At the r2SCAN+rVV10 level, Pt2SnTe3 (space group P-3m1) shows a perceptual lightness L* of 81, a CIELAB red-green coordinate a* of -2, a b* (CIELAB color) of 1 and a CIELAB chroma C* of 2. At the r2SCAN+rVV10 level, SnMgK2S4 (space group I-4) shows a ΔE_f of -1.24 eV atom⁻¹. According to r2SCAN shifted to the HSE06 gap, CdLaAsO (space group P4/nmm) has a calculated offset of the absorption onset above the band gap of 0.05 eV, a photon energy at which the direct absorption coefficient reaches 10 μm⁻¹ of 2.52 eV, an absorption coefficient at 589 nm from direct transitions of 2.5 per μm and a photovoltaic efficiency limit of a 0.5 μm film from direct optical transitions of 23.7 %. According to DFT-r2SCAN, U2CaSrO8 (space group R-3m) has a B/G ratio of 2.46, a v_l of 5.50 km/s, a shear-wave speed c_s of 2.83 km/s, an average sound velocity of 3.16 km/s, a Debye temperature of 399 K and a κ_ph,min of 1.1 W/m-K.